Calculated properties

At the ωB97M-V/SMD//B3LYP-D4 with no outer waters level, aqueous [Ce(SO4)(H2O)7]²⁺ (tricapped trigonal prismatic, singlet, ligand bound by 2 sulfuryl O; ligand, in any protonation state: sulfate) shows a lowest Wiberg bond order from Ce to the ligand's sulfuryl O of 0.65, a highest Wiberg bond order from Ce to the ligand's sulfuryl O of 0.70, a minimum cerium–water Wiberg bond index of 0.39 and a Ce–H₂O Wiberg bond order (highest value) of 0.42.